Q: What does r²SCAN give for schafarzikite-type ZnSb2O4?
A: The density is 5.68 g/cm^3, the signed distance to the hull of all other phases (positive above) is -8 meV/atom and the atomization energy per atom is 4.04 eV atom⁻¹.

Q: What does r2SCAN+rVV10 give for Mg2GaSbN4 (space group No. 7)?
A: The elastic shear modulus is 74 GPa and the modulus of elasticity in tension is 191 GPa.

Task: estimate the RPBE result for the (001) surface of Ru3Ga (space group C2/m) (remark: on (001), next to Ru).
Answer: dissociative chemisorption energy of H2 with fragments on neighbouring sites at the RPBE level -0.33 eV

Task: estimate the r2SCAN+rVV10 result for W23Sn3Bi3 (space group No. 129).
Answer: density 15.83 g/cm^3, signed distance to the hull of all other phases (positive above) 42 meV/atom, atomization energy per atom 7.24 eV atom⁻¹ and electronic DOS g(EF) 0.41 per eV per atom

Task: estimate the r2SCAN+rVV10 result for Nd2As3Se (space group No. 11).
Answer: formation energy -1.40 eV atom⁻¹

Q: What does r²SCAN give for interstitial H in ZnAlBO4 (space group Pnma)?
A: The binding energy Eb of one inserted H atom is -3.08 eV, the relaxation volume of one H interstitial is 5.0 Å^3 and the total magnetic moment of the cell with one extra H atom relative to the pristine cell is 1 μB.

Q: What does r2SCAN+rVV10 give for Ta2Mo2O11 (space group No. 166)?
A: The total magnetic moment per atom is 0.00 μB per atom.

Q: What does r²SCAN give for FeCo11 (space group No. 164)?
A: The total magnetic moment per atom is 1.90 μB per atom.

Task: estimate the the study of adsorption in HSE06 (starting from r2SCAN's structures) result for the (011) surface of MnP-type PtGe (space group Pnma).
Answer: hybrid-DFT (HSE06) adsorption energy for *H -0.30 eV, HSE06 adsorption energy of CO -0.56 eV and HSE06 adsorption energy of H relative to that of CO 0.27 eV

Q: What does r2SCAN+rVV10 give for a Na3SbO(111) slab (space group No. 36) (remark: may be polar)?
A: The specific surface energy is 0.44 J/m².

Task: estimate the r2SCAN+rVV10 result for Hf2TeSe3 (space group C2/m).
Answer: atomic volume 26.9 Å3/atom

Q: What does r²SCAN give for a Fe5SiB2(111) slab (space group No. 140)?
A: The specific surface energy is 2.47 J/m².

Task: estimate the r²SCAN result for LaBe12Si (space group Fm-3c).
Answer: formation energy -0.07 eV atom⁻¹

Task: estimate the r²SCAN result for Zr3Ni5Pd4 (space group No. 38).
Answer: elastic shear modulus 69 GPa and modulus of elasticity in tension 185 GPa

Task: estimate the r2SCAN+rVV10 result for Mg4N2S (space group No. 62).
Answer: formation energy -1.13 eV atom⁻¹

Q: What does r2SCAN+rVV10 give for ordered Bi2Te0.5Se2.5 (space group No. 10)?
A: The density is 7.38 g/cm^3 and the atomization energy per atom is 3.00 eV atom⁻¹.

Task: estimate the r²SCAN result for a TiAl2Ge(001) slab (space group No. 139).
Answer: specific surface energy 1.15 J/m²

Q: What does r2SCAN+rVV10 give for AlAs (space group No. 173)?
A: The total magnetic moment per atom is 0.00 μB per atom.

Task: estimate the G0W0 from r2SCAN result for Ba2BiInS5 (space group No. 36) (start: r²SCAN).
Answer: minimum direct band gap Eg (G0W0 on r2SCAN) 3.05 eV and Eg,dir − Eg (G0W0 on r2SCAN) 0.46 eV

Q: What does an optimally tuned hybrid (PBE-based, with a spin-orbit correction) give for Li6TeS2 (space group Immm)?
A: The offset of the lowest direct gap above the band gap, calculated with the optimally tuned hybrid is 0.00 eV.

Task: estimate the HSE result for HfSn2O4 (space group No. 135).
Answer: calculated electronic band gap 2.67 eV

Task: estimate the r²SCAN result for La2ScRh4Al (space group No. 139).
Answer: incompressibility 109 GPa

Task: estimate the DD-r2SCANH with spin-orbit coupling result for LiZn2GaO4 (space group I-4).
Answer: DD-r²SCANH Eg(min. direct) − Eg(fundamental) 0.00 eV

Task: estimate the r²SCAN result for V3Ni9Cu2Zn2 (space group No. 11).
Answer: density 8.69 g/cm^3, signed distance to the hull of all other phases (positive above) 33 meV/atom, atomization energy per atom 4.34 eV atom⁻¹ and electronic DOS g(EF) 0.54 per eV per atom